Computed values

We ran HSE06 on an atomically thin sheet of InS (bilayer, 180° twist, S on top of S) and found that its theoretical bandgap is 2.42 eV. When As4BiGa6Sb in Pmn2_1 (2/2 SL) is calculated with PBE, the volume is 26.3 A^3/atom. We ran r2SCAN on PSeTh in P4/nmm and found that its ΔHf is -1.64 eV per atom. We ran LDA on Al2In4NPSb4 in P-4m2 (2/2 SL) and found that its ΔHf is -0.03 eV per atom. When KGeSb in P63mc is calculated with LDA (remark: doubtful: the gap is so narrow that the bands may be inverted), the CBM effective mass is 0.09 m₀. When CrN2Ti in P4/mmm (1/1 SL) is calculated with r2SCAN, the volume is 9.3 A^3/atom. We ran SCAN on an atomically thin sheet of C2NbSb (bilayer, 180° twist, Sb on top of Sb) (remark: doubtful) and found that its electron affinity is 5.61 eV. When infinite-layer CaFeO2 in P4/mmm is calculated with PBE, the net spin moment is 0.71 μ_B/atom. We ran PBE on YTlOSe in Pmm2 and found that its ΔHf is -1.67 eV per atom. When an atomically thin sheet of MoTe2 (bilayer, 180° twist, Te on top of Mo) is calculated with LDA, the adhesion energy between the two layers is 0.249 J/m². When AlAsInP in Pmm2 is calculated with PET-OMat-S (machine-learned potential), the ΔHf is -0.37 eV per atom. When SSeTiW in P3m1 is calculated with PBE, the B0 is 157 GPa.